Calculated properties

## Ru6AgNi in P-6m2
revTPSS results
remark: doubtful: it includes the strain energy of another functional's geometry
energy of formation: 0.37 eV/atom

## calcium nitride fluoride in P-3m1
SevenNet-0 (machine-learned potential) results
energy of formation: -2.00 eV/atom